Simulation summary

Crystal  Case  Method  Remark  Result
pristine Ru(0001)  C atom (bonded to 2 H and 2 C; one of 2 alike) of intact adsorbed BuSH, adsorbed at an areal density of 0.99/nm²  RPBE ΔSCF on r2SCAN+rVV10 geometries  not checked against measurements; at best metastable, as a reacted form is lower; the hole is probably overscreened in this small cell  core-level C 1s binding-energy shift (relative to C bonded to 2 H and 2 C in gaseous BuSH, the lower in binding energy of 2 such, after adding the adsorbate-free surface's work function) -0.81 eV
bare anatase TiO2(101)  C atom (bonded to 2 F and 2 C; one of 4 alike) of intact adsorbed octafluorocyclobutane, coverage 0.86 per nm²  HSE06 ΔSCF on r2SCAN+rVV10 geometries  not checked against measurements  core-level C 1s binding-energy shift (relative to C bonded to 2 F and 2 C in gaseous C4F8) -0.67 eV